Computed values

The reaction [C6H17N2Si]* + HfCp(NMe2)3 → NMe2* + [C6H17N2Si]Hf(C5H5)(NMe2)2* (HfCp(NMe2)3 = (cyclopentadienyl)tris(dimethylamido)hafnium) at a full inhibitor layer of bis(dimethylamino)dimethylsilane (bound by SiMe2(NMe2)2 → SiC6H17N2* + ½ H2; 1.9 per nm²) on Ru(0001) (clean surface) (supercell area 1.57 nm², p_gas = 10 Pa) was studied in transition-state theory on optB88-vdW//r²SCAN+rVV10 (remark: not checked against measurements; a structure isn't fully relaxed; from a constrained structure, not a true saddle; the final products' energy is unknown; with estimated vibrations), where its log10 of the net rate per site in s⁻¹, ignoring competing reactions (150 °C) equals -35.7, its log10 of the net rate per site in s⁻¹, ignoring competing reactions (250 °C) equals -30.2 and its log10 of the net rate per site in s⁻¹, ignoring competing reactions (350 °C) equals -26.5.

Within harmonic transition-state theory on rev-vdW-DF2, the reaction AlClI2* → AlI2* + Cl* on Al/Ir-terminated IrAl(110) (remark: this method missed its lab check on barriers; further bonds break past the saddle) is found to have a log10 of the forward rate constant in s⁻¹ (200 °C) of 4.1, a log10 of the forward rate constant in s⁻¹ (300 °C) of 5.5, a log10 of the forward rate constant in s⁻¹ (400 °C) of 6.6, a log10 of the backward rate constant in s⁻¹ (300 °C, per site at unit coverages) of 12.3 and a log10 of the reaction probability per collision from the gas (300 °C) of 0.0.

Within rev-vdW-DF2, acac* + O* → CH3C(O)CHC(CH2)O* + OH* on the Ni(111) surface (acac: acetylacetonate) (remark: this method missed its lab check; no saddle was found on the path) is found to have an energy of the proposed path's top above the separately adsorbed reactants of 0.99 eV.

Within optB88-vdW//rev-vdW-DF2, Al(CH3CH(CH2)CH3)2(Me-amd) adsorbed on Al/Ni-terminated NiAl(110) (Me-amd: N,N'-dimethylacetamidinate) (remark: the same calculation in rev-vdW-DF2 missed its lab check on binding energies) is found to have a harmonic free energy of adsorption at 10 Pa (200 °C) of 0.04 eV, a harmonic free energy of adsorption at 10 Pa (300 °C) of 0.39 eV and a harmonic free energy of adsorption at 10 Pa (400 °C) of 0.73 eV.

Within ωB97X-D3(BJ), gaseous Si(iPr)F3⁻ (doublet, anion of: trifluoro(isopropyl)silane) (remark: the ion is at best metastable) is found to have a Si-C distance (center to ligand) of 1.917 Å, a shortest Si-F distance (center to ligand) of 1.656 Å, a longest Si-F distance (center to ligand) of 1.710 Å, a smallest C-Si-F angle of 95 degrees, a largest C-Si-F angle of 104 degrees and a smallest F-Si-F angle of 93 degrees.

A complex of nitrogen on a lattice site and boron on a lattice site in Si (most favourable atomic arrangement for each defect charge) was studied in DD-r²SCAN, where its transition level above valence band (0/-1) equals 0.86 eV, its pressure coefficient of the transition level's height above the valence band (0/-1) equals -11 meV/GPa and its pressure coefficient of the transition level's depth below the conduction band (0/-1) equals -6 meV/GPa.

Within HSE06//r²SCAN+rVV10, the fluorinated (110) surface of rutile SnO2 bearing 4.7 terminal and 4.7 bridging F atoms per nm², following uptake of 3.1 HF molecules per nm² (A = 1.29 nm² per surface cell) (remark: a rebuilt layer, which a real surface needn't reach; sensitive to the slab's thickness) is found to have a shift of the vacuum level from the unmodified surface (against the potential deep in the slab) of -0.08 eV.

Cleavage through a sheet of Bi on Cu sites in the (111) plane of Cu (Fm-3m) (4.52 Bi per nm² or 1 per 4 primitive cells of the plane, neutral cell, cut between atomic planes 2.06 Å apart) was studied in r2SCAN (remark: the guests by themselves already part the crystal), where its rigid separation energy (at a rigid opening of 0.25 Å) equals 0.079 J/m², its rigid separation energy (at a rigid opening of 0.45 Å) equals 0.195 J/m², its rigid separation energy (at a rigid opening of 0.53 Å) equals 0.245 J/m², its rigid separation energy (at a rigid opening of 0.65 Å) equals 0.321 J/m², its rigid separation energy (at a rigid opening of 0.9 Å) equals 0.466 J/m² and its rigid separation energy (at a rigid opening of 1.4 Å) equals 0.686 J/m².

an isolated system of one neutral boron atom and one neutral vanadium atom (lowest-lying state found, unrestricted orbitals) was studied in scalar-relativistic r²SCAN, where its expectation value of S² (0.35 Å apart) equals 1.00, its expectation value of S² (0.4 Å apart) equals 1.00, its expectation value of S² (0.45 Å apart) equals 1.00, its expectation value of S² (0.5 Å apart) equals 1.00, its expectation value of S² (0.6 Å apart) equals 1.00 and its expectation value of S² (0.7 Å apart) equals 1.00.

Within one-shot HSE06 on r²SCAN+rVV10 orbitals and geometries, a free-standing (001) film of 6 cation layers cut from antipolar orthorhombic (Pbca) ZrO2 (indexed on a 10.1 × 5.3 × 5.1 Å cell, with 2 H2O taken up on each face per 53 Å² cell) (remark: not checked against measurements; sensitive to the arrangement of H) is found to have a change in ionisation energy from the bare film (from the bulk band edge, mean of both faces) of -0.76 eV.

Within B2GP-PLYP-D3(BJ)//ωB97X-D3(BJ), the gas-phase dissociative ionization e⁻ + CuCp(SMe2) → Cu(SMe2)⁺ + Cp + 2 e⁻ (remark: not checked against measurements) is found to have a thermochemical threshold energy at 0 K of 9.16 eV.

Within ωB97M-V//ωB97X-D3(BJ), the gas-phase dissociative ionization e⁻ + GeHI3 → GeI3⁺ + H + 2 e⁻ (remark: not checked against measurements) is found to have a thermochemical threshold energy at 0 K of 10.60 eV.

the reaction Al(C2H5)2(hfac)* → Al(C2H5)(hfac)* + C2H5* on Al-terminated θ-CuAl2(001) (hfac: hexafluoroacetylacetonate) was studied in optB88-vdW//rev-vdW-DF2 (remark: this method puts whole depositions too far uphill), where its reaction energy (each species adsorbed separately) equals -0.30 eV.

α-PbO2-type TiO2 with 2 Ge for Ti in 8 formula units (one quasi-random cell, stress-free, space group Pc) was studied in r²SCAN+rVV10 (remark: not checked against measurements; the α-PbO2-type cell's phonons weren't tested), where its shortest lattice constant equals 4.496 Å, its middle lattice constant equals 4.858 Å, its longest lattice constant equals 5.435 Å, its volume per formula unit equals 29.68 Å³ and its largest displacement from an ideal site equals 0.10 Å.

Bismuth substituting for gallium in beta-Ga2O3 (4i Wyckoff site, 6 O neighbours, mean distance 2.00 Å) was studied in r²SCAN with HSE06 band edges (remark: spin-orbit coupling matters here, and is left out; the host's gap may be too narrow), where its transition level above valence band (+2/+1) equals 1.82 eV, its transition level below conduction band (+2/+1) equals 2.38 eV, its transition level above valence band (+1/0) equals 2.12 eV and its transition level below conduction band (+1/0) equals 2.08 eV.

Within r2SCAN, an O atom (bonded to 1 In and 2 Zn; to 2 In and 2 Zn without the defect; 3.50 Å from the defect) at an O vacancy (charge 0; the missing O was bonded to 1 In, 1 Ga and 1 Zn; nearest metals In at 1.4 Å, Zn at 1.9 Å, Zn at 2.7 Å, Ga at 3.1 Å and In at 3.4 Å) in amorphous In-Ga-Zn-O (In:Ga:Zn = 4:2:3) (remark: such values missed their lab check; a learned potential made the glass) is found to have a quadrupole coupling C_Q of ¹⁷O of 2.92 MHz and a field-gradient asymmetry η of 0.42.